HSE06@PBE gives GaAl₃Sb₄ (space group P4̄m2) a calculated minimum direct band gap of 1.494 eV.
DFT-HSE06 gives HgMg₃Te₄ (space group Amm2) (under uniaxial strain of -1% in the [001] direction) a calculated minimum direct band gap of 1.731 eV.
r2SCAN+D3(BJ) gives TiPt2S2Se4 (space group P3m1) (on the lattice of HfPt2S2Se4) a calculated minimum direct band gap of 0.171 eV.
DFT-PBEsol predicts that RbCsBr2 (space group R-3m) has a calculated minimum direct band gap of 4.248 eV.
TASK predicts that ScInAlN₃ (space group P3m1) (-2.25% strain along the [11̄00] axis, no transverse cell relaxation) has a calculated minimum direct band gap of 2.976 eV.
DFT-HSE06 predicts that BeZn4SeTe4 (space group Imm2) has a calculated minimum direct band gap of 2.339 eV.
DD-PBE0 gives CdZnS₂ (space group P3m1) a calculated minimum direct band gap of 2.512 eV.
DFT-HSE06 gives YInSc₂Al₂N₆ (space group Cm) a calculated minimum direct band gap of 2.627 eV.